First-principles data

* one scandium atom on an unsupported 1T-phase HfSe<sub>2</sub> monolayer with one selenium vacancy on the upper side, where it lands from below: r2SCAN+rVV10 (remark: the spin state depends on the k-mesh) Hirshfeld moment of Sc 0.26 μB, net spin moment 3 μB
* one Sc atom on free-standing monolayer 1T-HfS2 with one S vacancy in the upper face, at the transition state for passing through: r2SCAN+rVV10 (remark: the spin state depends on the k-mesh) Hirshfeld moment of Sc 0.03 μB, net spin moment 1 μB